Task: estimate the r2SCAN+rVV10//rev-vdW-DF2 result for the reaction MoH2Cp2* → MoH2(cyclo[CCHCHCHCH])(Cp)* + H* on Mo(321) (remark: this method puts whole depositions too far uphill).
Answer: ΔE_rxn (species adsorbed separately) -1.65 eV

Task: estimate the optB88-vdW//rev-vdW-DF2 result for the reaction HCOOH* → CHOH* + O* on Ru(0001) precovered with 5.9 CO per nm² (1.02 nm² cell) (remark: not checked against measurements; an adsorbed state may be short-lived).
Answer: ΔE_rxn (species adsorbed separately) -0.44 eV